{"formula": "In4GaP3Sb2", "sg": "I-4m2", "case": "neutral P vacancy (next to 2 Ga and 2 In), 30-atom cell, from the pure elements", "xc": "hybrid DFT (HSE06)", "remark": "doubtful: it includes the strain energy of another functional's geometry", "ΔE_f [eV]": 3.02}
{"formula": "AuTe2Br", "sg": "P1", "xc": "BEEF-vdW", "V/N [Å^3/atom]": 32.4}
{"formula": "KHgTlTe (110)", "sg": "#216", "case": "11.3 Å thick film", "xc": "hybrid DFT (HSE06)", "remark": "doubtful: the cells may differ in a second way, such as a distortion that only some of them made, so their differences needn't come from the stated change", "surface energy [J/m^2]": 0.12}
{"formula": "In3Al5PAs7", "sg": "#6", "case": "neutral interstitial P (P(i)), 32-atom simulation cell", "xc": "hybrid DFT (HSE06)", "calculated largest spacing between adjacent energy levels near the Fermi level [eV]": 0.576, "calculated HOMO-LUMO energy gap ΔE_HL [eV]": 0.000}